Within rev-vdW-DF2, half-Heusler TiNiSn (space group F-43m) (+2.25% biaxial strain in the (001) plane) is found to have an energy relative to the unstrained cell of 12.81 meV/atom and a mean in-plane stress, positive in tension of 5.004 GPa.

Within SevenNet-l3i5 (machine-learned potential), monoclinic ordered Ge₀.₂₅Si₀.₇₅O₂ (space group #12) (+1% axial strain in the [001] direction) is found to have an energy relative to the unstrained cell of 0.692 meV/atom and a uniaxial stress, positive in tension of 2.648 GPa.